DFT results

Within DFT-r2SCAN, LiCu3O2 (P2, no. 3) is found to have a calculated bandgap of 1.4 eV.
Within r2SCAN+rVV10, KNO3 (nitrate of potash) (Pmmn, no. 59) is found to have a calculated bandgap of 3.6 eV.
Within DFT-HSE06, Ba2InO4 (I4/mmm) is found to have a calculated bandgap of 0.0 eV.
Within PBEsol+D3(BJ), SrCuAs (P6_3/mmc, no. 194) is found to have a calculated bandgap of 0.0 eV.
Within vdW-DF2, Rb2AgAlCl6 (Fm-3m) is found to have a calculated bandgap of 2.2 eV.
MoGaB4 (P6/mmm, no. 191) was studied in WC, where its calculated bandgap equals 0.0 eV.
NaMgP (P4/nmm, no. 129) was studied in DFT-HSE06, where its calculated bandgap equals 2.5 eV.
Ga4BAs5 (I-4m2) (on the lattice of Ga4BP5) was studied in DFT-PBEsol, where its calculated bandgap equals 0.2 eV.
Within GLLB-SC, Mg3BN3 (magnesium boronitride) (P4/mmm, no. 123) (pressurized to 5 GPa) is found to have a calculated bandgap of 1.7 eV.
ordered In0.5Ga0.5VO4 (C2/m, no. 12) was studied in rSCAN, where its calculated bandgap equals 3.5 eV.
Within HSEsol, Pt2Cu5Ni (I4/mmm) (+1% biaxial strain in the (100) plane) is found to have a calculated bandgap of 0.0 eV.
RbPbSbCl6 (P312, no. 149) (pressurized to 0.5 GPa) was studied in DFT-r2SCAN, where its calculated bandgap equals 3.3 eV.
LiTaIrAl (F-43m, no. 216) was studied in DFT-HSE06, where its calculated bandgap equals 1.1 eV.
TlGa3O4Cl4 (Fmm2, no. 42) was studied in DD-RSH-CAM+SOC, where its calculated bandgap equals 5.1 eV.
ordered Al0.75In0.25Te (Pm-3m, no. 221) was studied in DFT-HSE06, where its calculated bandgap equals 0.0 eV.
Within DFT-HSE06, NbRu2 (Immm, no. 71) is found to have a calculated bandgap of 0.0 eV.
Within r2SCAN+rVV10, TiTaCr4 (F-43m, no. 216) is found to have a calculated bandgap of 0.0 eV.
Within HSE03, LaHgHfAs3 (P2_1/m, no. 11) is found to have a calculated bandgap of 0.0 eV.
BeGaAlSe4 (I-4, no. 82) (+1.6% (001) biaxial strain) was studied in DFT-HSE06, where its calculated bandgap equals 2.6 eV.
Within DFT-HSE06, Sc3In3Al2N8 (P2/m) (-1% uniaxial strain along [010]) is found to have a calculated bandgap of 3.1 eV.
Within DFT-HSE06, CaMo2O4 (Cmcm, no. 63) is found to have a calculated bandgap of 0.0 eV.
Within HISS+SOC, InB3N3As (R3m) (remark: doubtful) is found to have a calculated bandgap of 0.6 eV.
Within DFT-HSE06, B5N3PAs (Imm2, no. 44) (+4.5% (100) biaxial strain) is found to have a calculated bandgap of 0.8 eV.
CoIr7 (Fm-3m, no. 225) was studied in DFT-HSE06, where its calculated bandgap equals 0.0 eV.